First-principles data

crystal, symmetry, case, method, remark, calculated bandgap energy [eV]
Ba₈SnO₆, No. 38, -, HSE06, without spin-orbit coupling, 0.12
Sn₁₁SiO₂₄, No. 65, -, HSE06, -, 2.92
CsTeOF₅, No. 1, -, r2SCAN, -, 3.80
Na₃Mg₄CdOF₁₁, No. 6, -, HSE06, -, 4.69
Ca₁₆Ti₁₅TeO₄₈, No. 1, -, r2SCANh, -, 1.81
Ca₇Ga₁₆CrSe₁₆S₁₆, No. 3, -, r2SCANh, -, 2.68
LiBe₂BO₄, No. 31, -, an optimally tuned hybrid, -, 11.61
CsNi₃₀Be₁₆As₂, No. 123, -, r2SCAN, -, 0.00
AuInSe₂, No. 121, start: r²SCAN, GW (G₀W₀@r2SCAN), -, 2.81
Be₂Sn₃Se₃S₃Cl₄, No. 2, -, HSE06, -, 1.68
ordered Ga₀.₅Al₀.₅Sb, No. 122, -, DD-RSH-CAM with spin-orbit coupling, -, 1.25
Zr2Mn3Ge, P63/mmc, -, r2SCAN, -, 0.00